DFT results

crystal  case  functional  remark  initial-state shift in Al 2p core-electron binding energy (ΔCEBE) from its perfect-crystal value, for a single atom 2.9 Å from the defect center [eV]  mean initial-state Al 2p binding energy shift of 2 atoms at 3.0 Å from the defect centre, relative to the pristine crystal [eV]  mean initial-state Al 2p binding energy shift of 6 atoms at 3.1 Å from the defect centre, relative to the pristine crystal [eV]  initial-state shift in Al 2p core-electron binding energy (ΔCEBE) from its perfect-crystal value, for a single atom 3.2 Å from the defect center [eV]  initial-state shift in Al 2p core-electron binding energy (ΔCEBE) from its perfect-crystal value, for a single atom 3.3 Å from the defect center [eV]
AlN  Au incorporated on the Al sublattice (Au_Al), defect charge of -2  r2SCAN meta-GGA  such values missed their lab check, which had only other elements  -0.97  -0.98  -1.14  -1.11  -1.13